Relaxed structures from a DFT study of H2 adsorbed on fluorinated bixbyite In2O3(111), with 3.4 bridging F per nm²

They can include metastable forms and reference structures, such as a clean host or a free molecule. Learned potentials proposed many of the starting structures, and made any amorphous part.

A slab (F12H2In48O66), relaxed in r2SCAN+rVV10 with the first 43 atoms held:
128
Lattice="14.3236 0 0 -7.1618 12.4046 0 0 0 26" pbc="T T F"
F 4.151 0.143 5.001
F 12.12 3.526 5
F 5.206 8.733 5
F -0.077 6.39 5.285
F 1.662 9.144 5.285
F -1.592 9.274 5.285
O 3.451 6.006 5.653
O -3.689 6.41 5.653
O 0.231 12.391 5.653
O 8.844 3.03 5.839
O 5.36 3.228 5.839
O 7.274 6.145 5.839
O 10.521 0.148 5.889
O 2.026 3.216 5.889
O 8.93 9.039 5.889
In -1.907 5.341 6.19
In 3.485 8.084 6.189
In -1.586 11.382 6.19
In 3.672 1.929 6.34
In 7.034 1.99 6.258
In 10.812 2.217 6.339
In 9.079 5.097 6.258
In 5.365 5.315 6.258
In 6.994 8.256 6.339
In -0.003 8.269 6.433
In 1.715 5.209 6.535
In -3.512 8.311 6.535
In 1.789 11.287 6.535
In 0.351 2.24 6.654
In -5.401 10.977 6.654
In 5.042 11.591 6.654
O 1.878 0.639 6.799
O 12.827 1.309 6.797
O 6.772 10.455 6.797
O -0.246 4.362 7.107
O 3.502 10.012 7.106
O -3.265 10.432 7.107
O 5.278 0.785 7.202
O 11.001 4.179 7.202
O 5.2 7.438 7.201
O -1.668 7.31 7.318
O 1.661 7.307 7.317
O -0.001 10.191 7.318
O 7.312 2.245 8.329
O 5.448 4.945 8.328
O 8.717 5.209 8.328
O 10.553 1.845 8.535
O 3.48 2.339 8.535
O 7.445 8.219 8.534
O 1.933 4.873 8.708
O -3.912 8.29 8.707
O 1.97 11.645 8.707
O 0.293 2.022 8.835
O -5.562 11.137 8.833
O 5.261 11.65 8.833
In 2.06 0.867 9.152
In 5.42 1.285 9.209
In 12.539 1.352 9.153
In 10.495 4.052 9.208
In 5.564 7.064 9.207
In 6.879 10.184 9.153
In -0.001 4.14 9.315
In -3.582 10.331 9.312
In 3.574 10.337 9.311
In 7.159 4.133 9.367
In 8.758 1.204 9.464
In 3.823 4.214 9.462
In 1.78 6.919 9.473
In 8.897 6.982 9.462
In -2.063 7.396 9.472
In 0.273 10.488 9.471
O -0.3 6.248 9.793
O 1.894 9.025 9.785
O -1.605 9.532 9.789
O -1.927 3.395 9.929
O 5.18 9.039 9.93
O -3.261 12.371 9.931
O 6.877 0.044 10.127
O 10.837 5.936 10.123
O 3.763 6.42 10.122
O 5.597 3.041 10.379
O 8.886 3.328 10.38
O 6.993 6.032 10.378
O 1.662 0.964 11.295
O 12.651 0.96 11.297
O 7.162 10.479 11.297
O 9.124 0.846 11.464
O 0.252 3.933 11.526
O 3.327 4.075 11.463
O 9.021 7.481 11.463
O -3.889 10.215 11.517
O 3.626 10.661 11.516
O 1.494 6.964 11.812
O -1.874 7.628 11.831
O 0.379 10.207 11.826
In -0.356 6.035 11.986
In 2.111 9.08 11.97
In -1.765 9.691 11.973
In -1.713 3.059 12.097
In 5.361 9.399 12.098
In -3.663 12.348 12.098
In 14.32 0 12.162
In 7.333 0.008 12.322
In 3.507 6.047 12.312
In 10.637 6.344 12.317
In 10.839 0.181 12.443
In 1.896 2.919 12.44
In 8.739 9.298 12.443
In 8.958 2.956 12.46
In 5.239 3.162 12.459
In 7.276 6.282 12.459
O -2.04 5.051 12.736
O 3.792 8.126 12.748
O -1.776 11.625 12.748
O 7.053 2.113 12.874
O 8.955 5.052 12.874
O 5.462 5.233 12.872
O 3.666 1.839 13.007
O 10.889 2.253 13.01
O 6.917 8.305 13.007
F 0.061 1.881 13.328
F -5.562 11.41 13.325
F 5.497 11.512 13.325
F 2.193 4.75 13.649
F -4.145 8.139 13.641
F 1.954 11.916 13.64
H 0.471 6.139 14.479
H -0.231 6.387 14.582

A slab (F12H2In48O66), relaxed in r2SCAN+rVV10 with the first 43 atoms held:
128
Lattice="14.3236 0 0 -7.1618 12.4046 0 0 0 26" pbc="T T F"
F 4.151 0.143 5.001
F 12.12 3.526 5
F 5.206 8.733 5
F -0.077 6.39 5.285
F 1.662 9.144 5.285
F -1.592 9.274 5.285
O 3.451 6.006 5.653
O -3.689 6.41 5.653
O 0.231 12.391 5.653
O 8.844 3.03 5.839
O 5.36 3.228 5.839
O 7.274 6.145 5.839
O 10.521 0.148 5.889
O 2.026 3.216 5.889
O 8.93 9.039 5.889
In -1.907 5.341 6.19
In 3.485 8.084 6.189
In -1.586 11.382 6.19
In 3.672 1.929 6.34
In 7.034 1.99 6.258
In 10.812 2.217 6.339
In 9.079 5.097 6.258
In 5.365 5.315 6.258
In 6.994 8.256 6.339
In -0.003 8.269 6.433
In 1.715 5.209 6.535
In -3.512 8.311 6.535
In 1.789 11.287 6.535
In 0.351 2.24 6.654
In -5.401 10.977 6.654
In 5.042 11.591 6.654
O 1.878 0.639 6.799
O 12.827 1.309 6.797
O 6.772 10.455 6.797
O -0.246 4.362 7.107
O 3.502 10.012 7.106
O -3.265 10.432 7.107
O 5.278 0.785 7.202
O 11.001 4.179 7.202
O 5.2 7.438 7.201
O -1.668 7.31 7.318
O 1.661 7.307 7.317
O -0.001 10.191 7.318
O 7.313 2.247 8.328
O 5.449 4.946 8.328
O 8.72 5.211 8.329
O 10.554 1.845 8.535
O 3.479 2.339 8.535
O 7.445 8.218 8.535
O 1.933 4.873 8.707
O -3.913 8.29 8.707
O 1.971 11.643 8.708
O 0.293 2.021 8.834
O -5.562 11.137 8.834
O 5.259 11.649 8.834
In 2.06 0.867 9.153
In 5.419 1.288 9.207
In 12.538 1.352 9.153
In 10.496 4.053 9.209
In 5.563 7.064 9.207
In 6.879 10.184 9.152
In 0 4.138 9.312
In -3.582 10.332 9.312
In 3.572 10.335 9.315
In 7.16 4.135 9.367
In 8.758 1.205 9.463
In 3.824 4.215 9.462
In 1.783 6.921 9.471
In 8.897 6.983 9.464
In -2.062 7.398 9.471
In 0.275 10.488 9.473
O -0.296 6.25 9.789
O 1.896 9.022 9.792
O -1.606 9.534 9.786
O -1.926 3.396 9.931
O 5.18 9.04 9.929
O -3.261 12.372 9.931
O 6.878 0.05 10.122
O 10.842 5.935 10.127
O 3.76 6.418 10.122
O 5.598 3.042 10.378
O 8.887 3.328 10.379
O 6.994 6.033 10.38
O 1.662 0.964 11.297
O 12.652 0.959 11.296
O 7.162 10.478 11.297
O 9.127 0.845 11.463
O 0.255 3.93 11.516
O 3.33 4.073 11.463
O 9.025 7.48 11.464
O -3.888 10.216 11.516
O 3.625 10.657 11.525
O 1.488 6.968 11.831
O -1.872 7.63 11.826
O 0.379 10.218 11.812
In -0.353 6.032 11.973
In 2.108 9.08 11.986
In -1.762 9.694 11.97
In -1.706 3.06 12.098
In 5.364 9.393 12.096
In -3.663 12.349 12.098
In 7.159 12.403 12.162
In 7.329 0.015 12.313
In 3.506 6.042 12.317
In 10.645 6.347 12.322
In 10.843 0.183 12.44
In 1.897 2.921 12.443
In 8.742 9.297 12.443
In 8.961 2.957 12.459
In 5.24 3.162 12.459
In 7.28 6.281 12.46
O -2.022 5.056 12.748
O 3.802 8.114 12.737
O -1.776 11.627 12.749
O 7.056 2.115 12.873
O 8.963 5.053 12.874
O 5.467 5.231 12.874
O 3.668 1.839 13.007
O 10.893 2.256 13.007
O 6.923 8.304 13.01
F 0.056 1.884 13.325
F -5.561 11.41 13.325
F 5.498 11.518 13.328
F 2.181 4.747 13.641
F -4.139 8.14 13.641
F 1.947 11.928 13.648
H 1.592 9.732 14.481
H 1.728 8.999 14.581

A slab (F12H2In48O66), relaxed in r2SCAN+rVV10 with the first 43 atoms held:
128
Lattice="14.3236 0 0 -7.1618 12.4046 0 0 0 26" pbc="T T F"
F 4.151 0.143 5.001
F 12.12 3.526 5
F 5.206 8.733 5
F -0.077 6.39 5.285
F 1.662 9.144 5.285
F -1.592 9.274 5.285
O 3.451 6.006 5.653
O -3.689 6.41 5.653
O 0.231 12.391 5.653
O 8.844 3.03 5.839
O 5.36 3.228 5.839
O 7.274 6.145 5.839
O 10.521 0.148 5.889
O 2.026 3.216 5.889
O 8.93 9.039 5.889
In -1.907 5.341 6.19
In 3.485 8.084 6.189
In -1.586 11.382 6.19
In 3.672 1.929 6.34
In 7.034 1.99 6.258
In 10.812 2.217 6.339
In 9.079 5.097 6.258
In 5.365 5.315 6.258
In 6.994 8.256 6.339
In -0.003 8.269 6.433
In 1.715 5.209 6.535
In -3.512 8.311 6.535
In 1.789 11.287 6.535
In 0.351 2.24 6.654
In -5.401 10.977 6.654
In 5.042 11.591 6.654
O 1.878 0.639 6.799
O 12.827 1.309 6.797
O 6.772 10.455 6.797
O -0.246 4.362 7.107
O 3.502 10.012 7.106
O -3.265 10.432 7.107
O 5.278 0.785 7.202
O 11.001 4.179 7.202
O 5.2 7.438 7.201
O -1.668 7.31 7.318
O 1.661 7.307 7.317
O -0.001 10.191 7.318
O 7.313 2.247 8.328
O 5.449 4.946 8.328
O 8.72 5.211 8.329
O 10.554 1.845 8.535
O 3.479 2.339 8.535
O 7.445 8.218 8.535
O 1.933 4.873 8.707
O -3.912 8.29 8.707
O 1.971 11.643 8.708
O 0.293 2.021 8.834
O -5.562 11.137 8.834
O 5.259 11.649 8.834
In 2.06 0.867 9.153
In 5.419 1.288 9.207
In 12.538 1.352 9.153
In 10.496 4.053 9.209
In 5.563 7.064 9.207
In 6.879 10.184 9.152
In 0 4.138 9.312
In -3.582 10.332 9.312
In 3.572 10.335 9.315
In 7.16 4.135 9.367
In 8.758 1.205 9.462
In 3.824 4.215 9.462
In 1.783 6.921 9.471
In 8.897 6.983 9.464
In -2.062 7.398 9.471
In 0.275 10.488 9.474
O -0.296 6.25 9.789
O 1.896 9.022 9.792
O -1.606 9.534 9.786
O -1.926 3.396 9.931
O 5.18 9.04 9.928
O -3.261 12.372 9.931
O 6.878 0.05 10.122
O 10.842 5.935 10.127
O 3.76 6.418 10.122
O 5.598 3.042 10.379
O 8.887 3.328 10.379
O 6.994 6.033 10.38
O 1.662 0.965 11.297
O 12.652 0.959 11.295
O 7.162 10.478 11.297
O 9.127 0.845 11.463
O 0.255 3.93 11.516
O 3.33 4.073 11.463
O 9.025 7.48 11.464
O -3.888 10.216 11.516
O 3.625 10.658 11.525
O 1.488 6.968 11.831
O -1.871 7.631 11.827
O 0.379 10.218 11.812
In -0.353 6.032 11.973
In 2.108 9.08 11.986
In -1.761 9.694 11.97
In -1.706 3.06 12.098
In 5.364 9.393 12.096
In -3.663 12.349 12.098
In 7.159 12.403 12.162
In 7.329 0.015 12.312
In 3.506 6.042 12.317
In 10.645 6.348 12.322
In 10.843 0.184 12.44
In 1.897 2.921 12.443
In 8.742 9.297 12.443
In 8.961 2.957 12.459
In 5.24 3.162 12.459
In 7.28 6.281 12.46
O -2.022 5.056 12.749
O 3.803 8.114 12.736
O -1.776 11.627 12.749
O 7.056 2.115 12.872
O 8.963 5.053 12.874
O 5.467 5.231 12.874
O 3.668 1.839 13.007
O 10.893 2.257 13.007
O 6.923 8.304 13.01
F 0.057 1.884 13.325
F -5.561 11.41 13.325
F 5.498 11.518 13.328
F 2.181 4.747 13.641
F -4.139 8.14 13.641
F 1.947 11.929 13.649
H 1.609 9.748 14.476
H 1.742 9.016 14.582
